DFT results

Task: estimate the r²SCAN+D3(BJ)-ATM result for the (010) surface plane of orthorhombic SeTi3 (Cmcm) (14.1 Å thick film).
Answer: density of states within about 0.2 eV of the Fermi energy 0.991 states/eV per atom

Task: estimate the HSE06 result for the (11-20) surface plane of rhombohedral C2Zr3 (R-3m) (8.3 Å thick film).
Answer: density of states within about 0.2 eV of the Fermi energy 0.456 states/eV per atom

Q: What does PBEsol give for a (11-20) film of Mn3N (about 8 Å thick, with Fe for the outermost Mn)?
A: The mean NN distance is 2.009 angstrom, the thickness d from the bottommost to the topmost atom is 6.506 angstrom and the separation between a replacement atom and the closest atom in the rest of the thin film is 1.851 angstrom.

Task: estimate the PBEsol result for the point defect Ba_{K} (14-fold site) in tetragonal IK5O2Pd (P4/mmm) (1-in-20 replacement).
Answer: substitutional energy -0.7 eV

Q: What does OFR2 give for the neutral point defect H_{i} in orthorhombic Pt3Rb2S4 (Fmmm) (periodic cell with 36 atoms)?
A: The total spin moment ms of the cell is 1 μ_B and the largest local spin magnetic moment μ_spin is 0.349 μ_B.

Task: estimate the vdW-DF2 result for orthorhombic GaIn3SSe3 (Pmc21).
Answer: directionally averaged hole effective mass (harmonic mean) 0.202 m_e

Q: What does r²SCAN give for Sb substituting for Sn in Ba2Ga3Sn (Pmm2) (1 in 4)?
A: The density of states within about 0.4 eV of the Fermi energy is 0.421 states/eV per atom.

Q: What does PBEsol give for TaW2Mo2 (R-3m)?
A: The volume per atom is 16 Å^3/atom.